DFT results

formula  space group  theory  result
PdIn2SiSe6  #144  r²SCAN  magnetic moment per atom 0.00 μ_B/atom
Pd2S  #92  r2SCAN+rVV10  magnetic moment per atom 0.00 μ_B/atom
Mo4Tc6O27  #164  r2SCAN+U  mass density 3.33 g cm⁻³; energy relative to competing phases 124 meV atom⁻¹; density of states at the Fermi energy 0.25 per eV per atom
NaLi2TlCd4Co2S8  #164  r²SCAN  magnetic moment per atom 0.00 μ_B/atom
Ca2ZrS4  #65  r2SCAN+rVV10  magnetic moment per atom 0.00 μ_B/atom
BiSeO2  #129  r2SCAN+rVV10  atomic volume 16.7 Å3/atom
Li3Ba3BeB23  #99  r²SCAN  E_f -0.35 eV atom⁻¹
Tl2MoSe4  Pnma  r²SCAN  computed bandgap energy 1.36 eV